Calculated properties

With r²SCAN+rVV10, we obtain for Au2BiSb2 [R-3m] a Sb 5s orbital occupancy per atom of 1.8, an E$_{F}$-referenced center of mass of the occupied Sb 5s partial DOS of -9.46 eV, a Sb 5p orbital occupancy per atom of 3.4 and an E$_{F}$-referenced center of mass of the occupied Sb 5p partial DOS of -3.36 eV.